Computed values

- orthorhombic AgTeTl (No. 62): r²SCAN+rVV10 u$_{rms}$(Te) along a at 298 K 0.146 Å, RMS atomic displacement (Te, b axis, 298 K) 0.127 Å, r.m.s. amplitude of thermal vibration of Te along the c-axis at T = 298 K 0.146 Å
- rhombohedral CuNSZr (No. 166): r²SCAN r.m.s. amplitude of thermal vibration of S along the c-axis at T = 298 K 0.076 Å, square root of the mean-square displacement (MSD) of S along an axis normal to c at 298 K 0.087 Å
- CaHAsO4·2H2O (Cc): r²SCAN+rVV10 u$_{rms}$(Ca) along a at 298 K 0.099 Å, RMS atomic displacement (Ca, b axis, 298 K) 0.099 Å, r.m.s. amplitude of thermal vibration of Ca along the c-axis at T = 298 K 0.100 Å, u$_{rms}$(H) along a at 298 K 0.194 Å, RMS atomic displacement (H, b axis, 298 K) 0.160 Å, r.m.s. amplitude of thermal vibration of H along the c-axis at T = 298 K 0.186 Å
- hexagonal B$_5$Ca$_3$La$_3$O$_{15}$ (No. 186): r²SCAN r.m.s. amplitude of thermal vibration of Ca along the c-axis at T = 298 K 0.077 Å, square root of the mean-square displacement (MSD) of Ca along an axis normal to c at 298 K 0.072 Å, r.m.s. amplitude of thermal vibration of La along the c-axis at T = 298 K 0.068 Å, square root of the mean-square displacement (MSD) of La along an axis normal to c at 298 K 0.072 Å, r.m.s. amplitude of thermal vibration of B along the c-axis at T = 298 K 0.076 Å, square root of the mean-square displacement (MSD) of B along an axis normal to c at 298 K 0.073 Å
- tetragonal Ca$_2$OTe (No. 129): r²SCAN r.m.s. amplitude of thermal vibration of Ca along the c-axis at T = 298 K 0.116 Å, square root of the mean-square displacement (MSD) of Ca along an axis normal to c at 298 K 0.101 Å, r.m.s. amplitude of thermal vibration of O along the c-axis at T = 298 K 0.090 Å, square root of the mean-square displacement (MSD) of O along an axis normal to c at 298 K 0.097 Å, r.m.s. amplitude of thermal vibration of Te along the c-axis at T = 298 K 0.102 Å, square root of the mean-square displacement (MSD) of Te along an axis normal to c at 298 K 0.103 Å
- monoclinic AsCu$_3$S$_3$Se (No. 8): r²SCAN u$_{rms}$(Se) along a at 298 K 0.092 Å, RMS atomic displacement (Se, b axis, 298 K) 0.103 Å, r.m.s. amplitude of thermal vibration of Se along the c-axis at T = 298 K 0.100 Å, u$_{rms}$(S) along a at 298 K 0.096 Å, RMS atomic displacement (S, b axis, 298 K) 0.098 Å, r.m.s. amplitude of thermal vibration of S along the c-axis at T = 298 K 0.098 Å
- orthorhombic Ce$_2$MnN$_3$ (No. 71): r²SCAN u$_{rms}$(N) along a at 298 K 0.088 Å, RMS atomic displacement (N, b axis, 298 K) 0.070 Å, r.m.s. amplitude of thermal vibration of N along the c-axis at T = 298 K 0.069 Å
- Y(SeO3)F (P21/c): r²SCAN u$_{rms}$(Y) along a at 298 K 0.070 Å, RMS atomic displacement (Y, b axis, 298 K) 0.077 Å, r.m.s. amplitude of thermal vibration of Y along the c-axis at T = 298 K 0.074 Å, u$_{rms}$(Se) along a at 298 K 0.070 Å, RMS atomic displacement (Se, b axis, 298 K) 0.076 Å, r.m.s. amplitude of thermal vibration of Se along the c-axis at T = 298 K 0.083 Å